DFT results

When an O atom (of a hydroxyl; neighbours Ga at 1.87 Å (which has 4 O), Ga at 2.20 Å (5 O), Ga at 2.31 Å (5 O); H at 1.008 Å; 1.01 Å from the defect) at interstitial H (charge +1; as a hydroxyl; nearest metals Ga at 2.2 Å, Ga at 2.4 Å, Ga at 2.7 Å, Ga at 2.7 Å and Ga at 2.8 Å) in a-InGaO (In:Ga = 1:2) is calculated with LAK on r2SCAN geometries (remark: such values missed their lab check; a learned potential made the glass; includes a lasting rearrangement of the glass; the sign means little, as η is near 1), the NQCC C_Q for ¹⁷O is 4.48 MHz and the η (EFG) is 0.95. We ran DFT (r2SCAN) on an O atom (of a hydroxyl; neighbours Ga at 1.93 Å (which has 4 O), Zn at 1.95 Å (4 O); H at 0.981 Å; 0.98 Å from the defect) at an O vacancy holding two H (charge +2; as one H on metal and a hydroxyl; the missing O was bonded to 2 Ga and 1 Zn; nearest metals Ga at 1.9 Å, Ga at 2.2 Å, Zn at 2.6 Å, Ga at 3.0 Å and Ga at 3.6 Å) in amorphous multicomponent oxide with In, Ga and Zn cations in a mole ratio of 1:4:1 (remark: such values missed their lab check; a learned potential made the glass; the sign means little, as η is near 1) and found that its NQCC C_Q for ¹⁷O is 5.69 MHz and its η (EFG) is 0.94. We ran DFT (r2SCAN) on an O atom (bonded to 4 Zn; 3.75 Å from the defect) at an O vacancy (charge +2; the missing O was bonded to 1 Ga and 3 Zn; nearest metals Ga at 2.1 Å, Zn at 2.2 Å, Zn at 2.3 Å, Zn at 2.4 Å and Zn at 3.7 Å) in a-GaZnO (Ga:Zn = 1:1) (remark: such values missed their lab check; a learned potential made the glass; the sign means little, as η is near 1) and found that its NQCC C_Q for ¹⁷O is 2.33 MHz and its η (EFG) is 0.90. When an O atom (bonded to 1 In, 1 Ga and 1 Zn; 3.61 Å from the defect) at an O vacancy with two H 3.6 and 3.9 Å away (charge +2; as one H on metal and a hydroxyl; the missing O was bonded to 1 In and 3 Zn; the metals nearest to the vacant site are Zn at 1.7 Å, Zn at 2.2 Å, Zn at 2.2 Å, In at 2.5 Å and Zn at 3.0 Å) in amorphous multicomponent oxide with In, Ga and Zn cations in a mole ratio of 2:1:3 is calculated with DFT (r2SCAN) (remark: such values missed their lab check; a learned potential made the glass), the NQCC C_Q for ¹⁷O is 4.20 MHz and the η (EFG) is 0.72. We ran DFT (r2SCAN) on an O atom (bonded to 4 In at 2.11 to 2.52 Å) in a-InGaO (In:Ga = 2:1) (defect-free, quenched sample 3) (remark: such values missed their lab check; a learned potential made the glass) and found that its NQCC C_Q for ¹⁷O is -3.62 MHz and its η (EFG) is 0.37. We ran DFT (r2SCAN) on an O atom (bonded to 2 In and 1 Ga at 1.85 to 2.21 Å) in amorphous In-Ga-Zn oxide (In:Ga:Zn = 2:3:1) (defect-free, quenched sample 3) (remark: such values missed their lab check; a learned potential made the glass) and found that its NQCC C_Q for ¹⁷O is 4.72 MHz and its η (EFG) is 0.71. We ran DFT (r2SCAN) on an O atom (bonded to 2 Ga and 1 Zn; 2.95 Å from the defect) at interstitial H (charge -1; as a hydroxyl; nearest metals Ga at 2.4 Å, Zn at 2.5 Å, Zn at 2.7 Å, Ga at 3.2 Å and Ga at 3.2 Å) in a-GaZnO (Ga:Zn = 2:1) (remark: such values missed their lab check; a learned potential made the glass; metals trap two of the electrons; the sign means little, as η is near 1) and found that its NQCC C_Q for ¹⁷O is -4.31 MHz and its η (EFG) is 0.94. When an O atom (bonded to 2 In and 2 Ga; to 1 In and 2 Ga without the defect; 3.78 Å from the defect) at an O vacancy with one H 3.5 Å away (charge -1; as H on metal; the missing O was bonded to 1 Ga and 3 Zn; the metals nearest to the vacant site are Zn at 1.5 Å, Ga at 1.7 Å, Zn at 2.0 Å, In at 3.3 Å and Ga at 3.5 Å) in amorphous multicomponent oxide with In, Ga and Zn cations in a mole ratio of 3:2:1 is calculated with DFT (r2SCAN) (remark: such values missed their lab check; a learned potential made the glass; metals trap two of the electrons, and in HSE06 such forms are almost never as stable as charge +1), the NQCC C_Q for ¹⁷O is 3.38 MHz and the η (EFG) is 0.25. We ran HSE06 on r2SCAN geometries on an O atom (bonded to 3 Ga; 3.19 Å from the defect) at interstitial H (charge +1; as a hydroxyl; nearest metals Ga at 2.4 Å, Ga at 2.4 Å, Ga at 2.4 Å, Ga at 2.5 Å and Ga at 2.9 Å) in amorphous Ga-Zn oxide (Ga:Zn = 5:1) (remark: such values missed their lab check; a learned potential made the glass) and found that its NQCC C_Q for ¹⁷O is 6.20 MHz. When an O atom (bonded to 3 Ga; 3.61 Å from the defect) at interstitial H (charge +1; as a hydroxyl; nearest metals Ga at 2.4 Å, Ga at 2.6 Å, Ga at 2.9 Å, Ga at 2.9 Å and In at 3.1 Å) in amorphous In-Ga oxide (In:Ga = 1:5) is calculated with DFT (r2SCAN) (remark: such values missed their lab check; a learned potential made the glass; includes a lasting rearrangement of the glass), the NQCC C_Q for ¹⁷O is 3.88 MHz and the η (EFG) is 0.69. When an O atom (bonded to 4 Zn at 1.91 to 2.01 Å) in a-GaZnO (Ga:Zn = 1:5) (defect-free, quenched sample 5) is calculated with HSE06 on r2SCAN geometries (remark: such values missed their lab check; a learned potential made the glass; the sign means little, as η is near 1), the NQCC C_Q for ¹⁷O is -1.15 MHz.